Q: What does r²SCAN give for an O atom (bonded to 1 In, 1 Ga and 1 Zn; 2.97 Å from the defect) at an O vacancy holding one H (charge +1; as H on metal; the missing O was bonded to 2 In and 2 Zn; nearest metals Zn at 1.9 Å, In at 2.0 Å, Zn at 2.3 Å, In at 2.4 Å and Ga at 3.4 Å) in melt-quenched amorphous InGaZnO₄ (quench rate 3 K/ps) (remark: such values missed their lab check; a learned potential made the glass)?
A: The ¹⁷O NMR quadrupolar coupling parameter C_Q is 4.33 MHz and the quadrupole asymmetry parameter η is 0.19.